Simulation summary

rev-vdW-DF2 gives solid Zn(C11H11N2)2 (C11H11N2 has SMILES Cc1cc(C)c(-c2ccccn2)[n-]1) (molecular crystal, space group P-1, 4 formula units per primitive cell) (remark: this method missed its lab check on differences between like compounds; this functional's sublimation energies depend on the pseudopotentials) a sublimation energy at 0 K without ZPE of 155.2 kJ mol⁻¹, a sublimation enthalpy at 298 K from the static energy with a −2RT correction of 150.2 kJ mol⁻¹, an energy required to separate the crystal into isolated molecules frozen at their crystal geometry of 161.7 kJ mol⁻¹ and a conformational energy change from the in-crystal to the relaxed gas-phase geometry of -6.5 kJ mol⁻¹. hybrid DFT (HSE06) gives a tin substitutional paired with a gold substitutional in c-Si (spin state with total moment 1 μB for defect charge 0 and 0 μB for defect charge -1) (remark: from an extrapolated curve; such barriers missed their lab check, and real ones can be far lower) a ΔE$_b$ for hole capture, q = -1 (classical, from potential energy curves along the configuration coordinate) of 0.74 eV.